cubic LaPt₄Zn [F4̄3m, cubic], neutral N interstitial, pure-element reservoirs, 24-atom supercell / DFT (r2SCAN) / formation enthalpy 1.75 eV
CsMg2Cd2As3 [Pmmm], neutral Cd-on-As antisite (8-fold site), 32-atom cell, from the pure elements / DFT (r2SCAN) / formation enthalpy 2.67 eV
Mg2HfO4 [Fd-3m], neutral Mg vacancy, 28-atom cell, from the pure elements / PET-OMat-S (machine-learned potential) / formation enthalpy 8.64 eV
orthorhombic SrAg₂Al₅ [Immm, orthorhombic], neutral missing Al atom (2-fold site), pure-element reservoirs, 32-atom supercell / DFT (r2SCAN) / formation enthalpy 0.76 eV
orthorhombic Sr₅Ge₂Sb [Fmmm, orthorhombic], neutral missing Sr atom (9-fold site), pure-element reservoirs, 32-atom supercell / DFT (PBEsol) / formation enthalpy 1.82 eV
GaAl3Sb4 [Pm], neutral Ga vacancy, 32-atom cell, from the pure elements / PET-OMat-S (machine-learned potential) / formation enthalpy 2.37 eV
trigonal ordered Hf₀.₅Zr₁.₅N [P3̄m1, trigonal], neutral interstitial Zr, pure-element reservoirs, 36-atom supercell / PET-OMat-S (machine-learned potential) / formation enthalpy 5.62 eV
tetragonal Y₃Zn [P4/mmm, tetragonal], neutral interstitial Zn, 32-atom supercell, Y-rich conditions / DFT (r2SCAN) / formation enthalpy 0.95 eV
W11Mo5 [Pm], neutral W vacancy (site 3 of 8), 32-atom cell, W-rich / r2SCAN+D3(BJ)-ATM (remark: doubtful) / formation enthalpy 3.75 eV
monoclinic Na₂MnNiO₄ [P2/m, monoclinic], neutral antisite Mn on the Ni sublattice, pure-element reservoirs, 32-atom supercell / DFT (PBEsol) (remark: doubtful: two programs disagree under PBEsol) / formation enthalpy -1.96 eV
monoclinic GeGa₄Se₇ [Pc, monoclinic], neutral missing Se atom (site 6 of 7), pure-element reservoirs, 48-atom supercell / DFT (PBEsol) / formation enthalpy 1.75 eV
hexagonal BaSr₂Ag₆ [P6/mmm, hexagonal], neutral missing Sr atom, pure-element reservoirs, 27-atom supercell / DFT (r2SCAN) / formation enthalpy 2.74 eV
RuAl12 [Im-3], neutral Ru-on-Al antisite, 26-atom cell, Al-rich / DFT (PBEsol) / formation enthalpy 1.50 eV
Pb7Se3Te4 [Cm], neutral Te-on-Pb antisite (site 7 of 7), 42-atom cell, from the pure elements / DFT (r2SCAN) / formation enthalpy 2.26 eV
trigonal ordered HfS₀.₅Se₁.₂₅Te₀.₂₅ [P3m1, trigonal], neutral antisite Se on the S sublattice (site 2 of 2), pure-element reservoirs, 48-atom supercell / rev-vdW-DF2 (remark: doubtful: it includes the strain energy of another functional's geometry) / formation enthalpy 0.54 eV
tetragonal SrAu₄ZnIn [I4̄m2, tetragonal], neutral O interstitial, pure-element reservoirs, 28-atom supercell / MACE-MPA-0 (machine-learned potential) / formation enthalpy -1.25 eV